Computed values

Task: estimate the HSE06 hybrid DFT result for Al on Si's site next to a vacancy of N in β-Si3N4 in P63/m (charge -1, spin 1/2, on the N site with 3 Si at a mean 1.73 Å, about Cs symmetry, nucleus: N with 3 Si at 1.72 to 1.75 Å, 4.55 Å from the atom with the most spin).
Answer: isotropic ¹⁴N hfcc 30.2 MHz, nitrogen-14 anisotropic hyperfine parameter (A∥ − a)/2 4.21 MHz, ¹⁴N nuclear quadrupole coupling constant -2.15 MHz, asymmetry parameter of the electric-field-gradient (EFG) tensor 0.21, atomic spin population (Voronoi partitioning) 0.085 electrons and PAW-sphere s spin population of the atom 0.010 electrons